Simulation summary

Compound, Symmetry, Case, Functional, Remark, Result
Rh2Si, "Pnma, No. 62", "(110) surface plane, outer planes as cut: Si/Rh/Rh/Rh at depths of 0.0/0.2/0.6/0.8 Å, axes: 5.5 × 3.9 × 7.4 Å", RPBE//rev-vdW-DF2, not checked against measurements, work function 4.58 eV
clean Mo(110), -, "inhibitor layer of hexamethyldisilazane (bound by SiMe3(NHSiMe3) → SiC3H10N* + SiC3H9*), 1.54 nm² surface unit cell", r²SCAN+rVV10, this method missed its lab check on layers' densities and losses, saturation coverage (until sites run out or further molecules gain over 0.8 eV less than the first) 1.3 molecules per nm²